Simulation summary

1. cubic Gd3MgN in Pm-3m: r2SCAN+rVV10 net magnetic moment μ 4.52 μB/atom
2. orthorhombic Er2InTe in Cmcm: r2SCAN (remark: 4f moments left out) net magnetic moment μ 0.00 μB/atom
3. trigonal AlCa2Zn6 in P-3m1: r2SCAN+rVV10 net magnetic moment μ 0.00 μB/atom
4. tetragonal GeTi3 in I-4: r2SCAN+rVV10 (remark: the magnetic order is undecided) net magnetic moment μ 0.00 μB/atom
5. monoclinic Ag8Ge3Hg4NbS8Te8 in C2: r2SCAN+rVV10 net magnetic moment μ 0.00 μB/atom
6. CaCd2Te3 in Cc: r2SCAN+rVV10 net magnetic moment μ 0.00 μB/atom
7. triclinic O16PdSrZr7 in P1: r2SCAN0 (remark: the magnetic order is undecided) net magnetic moment μ 0.08 μB/atom
8. hexagonal DyMgPd in P-62m: r2SCAN (remark: 4f moments left out) net magnetic moment μ 0.00 μB/atom
9. monoclinic SbSe2 in C2/m: r2SCAN+D4 net magnetic moment μ 0.00 μB/atom
10. tetragonal CuLiO in I4/mmm: r2SCAN net magnetic moment μ 0.00 μB/atom
11. Sc11Nb3O24 in P1: r2SCAN net magnetic moment μ 0.00 μB/atom
12. La2Ni2Ag in Immm: r2SCAN+rVV10 net magnetic moment μ 0.00 μB/atom
13. hexagonal Mg2O8Ti3 in P6_3mc: r2SCANh net magnetic moment μ 0.00 μB/atom
14. alpha-SnO in P4/nmm: r2SCAN net magnetic moment μ 0.00 μB/atom
15. triclinic C7PS8Y16 in P-1: HSE06 net magnetic moment μ 0.00 μB/atom
16. hexagonal AsNiPd in P-62m: r2SCAN net magnetic moment μ 0.00 μB/atom
17. 2H-NiO3Sr: r2SCAN+U+rVV10 net magnetic moment μ 0.00 μB/atom
18. Pd2Cu2H in P4/mmm: r2SCAN net magnetic moment μ 0.00 μB/atom
19. WNi6Zn in P4/mmm: r2SCAN net magnetic moment μ 0.00 μB/atom
20. monoclinic Br2Ni5O12Te4 in C2/c: r2SCAN+U+rVV10 net magnetic moment μ 0.00 μB/atom
21. orthorhombic BaBi4O9 in Cmc2_1: r2SCAN net magnetic moment μ 0.00 μB/atom
22. 1T-HfTe2 in P-3m1: r2SCAN+rVV10 net magnetic moment μ 0.00 μB/atom
23. monoclinic Ga2Mg3Se6 in C2: r2SCAN+rVV10 net magnetic moment μ 0.00 μB/atom
24. monoclinic Ag16Hg7S24Se8Sn8Ti in Cm: r2SCAN+rVV10 (remark: the magnetic order is undecided) net magnetic moment μ 0.02 μB/atom
25. trigonal Ag18FeN6O18Se5 in P3: r2SCAN (remark: the magnetic order is undecided) net magnetic moment μ 0.04 μB/atom
26. monoclinic Ca3Ga2O6 in P2_1/c: PBEsol net magnetic moment μ 0.00 μB/atom
27. wolframite-type FeO4W: r2SCAN+rVV10 net magnetic moment μ 0.00 μB/atom
28. orthorhombic Ba3Pt in Cmmm: r2SCAN net magnetic moment μ 0.00 μB/atom
29. hexagonal Al5La in P6/mmm: r2SCAN+rVV10 net magnetic moment μ 0.00 μB/atom
30. orthorhombic Cu2O3Sr in Cmmm: r2SCAN net magnetic moment μ 0.00 μB/atom
31. triclinic AgHf8O32Zr7 in P1: r2SCAN (remark: the magnetic order is undecided) net magnetic moment μ 0.02 μB/atom
32. orthorhombic Ge4Ni3Zr2 in Cmce: PBEsol net magnetic moment μ 0.00 μB/atom